Computed values

La4CdOS6 in P63mc
functional: PET-OMat-S (machine-learned potential)
G_VRH: 27.86 GPa
E_VRH: 73.43 GPa
c11: 103.8 GPa
c12: 52.94 GPa
c13: 40.51 GPa
c33: 129.6 GPa

RhCo3Pt in R3m
functional: MACE-MPA-0 (machine-learned potential)
remark: without LO-TO splitting
highest-frequency Γ mode without LO–TO splitting: 237 cm-1

AuCu3-type ScPd3
functional: DFT (PBE)
c44: 83.06 GPa
Poisson's ratio (Hill): 0.314
polycrystalline P-wave velocity: 4.917 km s⁻¹
aggregate shear-wave velocity V_S: 2.560 km s⁻¹
θ_D from the mean sound velocity: 337.7 K

rhombohedral InAl3O6 in R3, No. 146
functional: r2SCAN meta-GGA
electron band mass: 0.39 m_e

orthorhombic FeCoNi2B2 in Fmm2, No. 42, +1.5% [100]/[010] shear strain
functional: DFT (PBE)
mean nearest-neighbour (NN) spacing: 2.124 Å
minimum first-shell distance around B: 2.103 Å
largest B–ligand distance in the first coordination shell: 2.177 Å

monoclinic HfMn3Fe3Ge6 in P2, No. 3, +1% [100] uniaxial strain
functional: PET-OMat-S (machine-learned potential)
ΔE vs. the undeformed cell: 0.921 meV per atom
uniaxial stress (tension positive): 2.158 GPa

tetragonal KLaRuO4 in I4mm, No. 107
functional: SevenNet-0 (machine-learned potential)
formation enthalpy: -1.99 eV/atom

rhombohedral Zn2SeTe in R3m, No. 160, +2% [0001] uniaxial strain
functional: r2SCAN meta-GGA
volume per atom: 25.7 Å3/atom

orthorhombic LuVHg in Fmm2, No. 42
functional: r2SCAN meta-GGA
largest local magnetic moment (spin contribution): 2.648 Bohr magnetons

orthorhombic Ag4In2SnSb in Pmm2, No. 25, under 6 GPa pressure
functional: PBE+D3
average DOS within approximately ±0.2 eV of the Fermi level: 0.374 states/eV per atom

tausonite (SrTiO3), -4.5% biaxial strain parallel to (001)
functional: DFT-LDA
calculated bandgap energy: 1.61 eV
measured: unstrained SrTiO3 (cubic perovskite, Pm-3m): band gap = 3.2 eV

wurtzite GaP in P63mc, No. 186
functional: SCAN
G_VRH: 55.30 GPa
E_VRH: 138.2 GPa
c11: 172.1 GPa
c12: 59.82 GPa
c13: 40.13 GPa
measured: GaP (zincblende, F-43m): shear modulus = 58 GPa (isotropic polycrystal average), Young's modulus = 142.9 GPa (isotropic polycrystal average)

tetragonal HfZrO4 in I41/a, No. 88
functional: SevenNet-0+D3(BJ) (machine-learned potential)
volume per atom: 11.3 Å3/atom

PbCl2, two-dimensional (2D) nanosheet
functional: r2SCAN meta-GGA
electron affinity χ: 4.10 eV

orthorhombic MgSn2O5 in Cmcm, No. 63, under 5 GPa pressure
functional: PET-MAD-S 1.6 (machine-learned potential)
volume per atom: 12.6 Å3/atom

Hg7SSe6 in Imm2
functional: MACE-MPA-0 (machine-learned potential)
formation enthalpy: -0.20 eV/atom

Ru in Fm-3m
functional: DFT (PBE)
average DOS within approximately ±0.2 eV of the Fermi level: 1.105 states/eV per atom
mean Fermi velocity ⟨v_F⟩: 6.673 10⁵ m/s
G_VRH: 190.1 GPa
E_VRH: 472.9 GPa
c11: 476.2 GPa
c12: 223.8 GPa
measured: Ru (hcp, P63/mmc): shear modulus = 171 GPa (298 K, approximate), Young's modulus = 432 GPa

orthorhombic Hf3WO8 in Amm2, No. 38
functional: r2SCAN meta-GGA
remark: doubtful
average DOS within approximately ±0.4 eV of the Fermi level: 0.351 states/eV per atom

Mg3SeTe2 in P3m1
functional: MACE-MPA-0 (machine-learned potential)
formation enthalpy: -1.00 eV/atom

rhombohedral MgInAlO4 in R3m, No. 160
functional: SevenNet-l3i5 (machine-learned potential)
remark: without LO-TO splitting
highest-frequency Γ mode without LO–TO splitting: 670 cm-1

GaAl2P3 in P3m1
functional: PET-MAD-S 1.6 (machine-learned potential)
volume per atom: 20.4 Å3/atom

rhombohedral Li2ScNbRh4 in R-3m, No. 166
functional: MS2
remark: doubtful: it includes the strain energy of another functional's geometry
formation enthalpy: -0.46 eV/atom

rhombohedral GaBSb2 in R3m, No. 160
functional: MACE-MPA-0 (machine-learned potential)
volume per atom: 23.7 Å3/atom

hexagonal Hf4CdAlC2 in P-6m2, No. 187
functional: DFT (PBE)
crystal density: 10.55 g/cm³
mean nearest-neighbour (NN) spacing: 2.475 Å
a-axis length: 3.285 Å
unit cell dimension c: 14.77 Å
mean Hf-site bond distance (CN = 3): 2.270 Å

tetragonal Sn2TeS in P4/mmm, No. 123
functional: rev-vdW-DF2
volume per atom: 30.0 Å3/atom

Li2Cu2TiS4 in I-42m
functional: r2SCAN meta-GGA
calculated direct gap E_g,dir: 1.719 eV

AgCuSn2 in P3m1
functional: DFT-LDA
remark: doubtful: it includes the strain energy of another functional's geometry
formation enthalpy: 0.18 eV/atom

FeP in F-43m
functional: DFT-LDA
average DOS within approximately ±0.2 eV of the Fermi level: 0.663 states/eV per atom
mean Fermi velocity ⟨v_F⟩: 4.065 10⁵ m/s

trigonal MoSiC2 in P3m1, No. 156
functional: DFT (PBEsol)
average DOS within approximately ±0.4 eV of the Fermi level: 0.400 states/eV per atom

cubic RuGa in Pm-3m, No. 221, constrained to the RuSi lattice
functional: r2SCAN meta-GGA
remark: without LO-TO splitting
highest-frequency Γ mode without LO–TO splitting: 274 cm-1

monoclinic BiSe in P21/c, No. 14
functional: DFT-LDA
aggregate shear-wave velocity V_S: 1.268 km s⁻¹
θ_D from the mean sound velocity: 137.8 K

TaNbC2 in R-3m
functional: DFT (PBE)
average DOS within approximately ±0.2 eV of the Fermi level: 0.334 states/eV per atom
mean Fermi velocity ⟨v_F⟩: 7.526 10⁵ m/s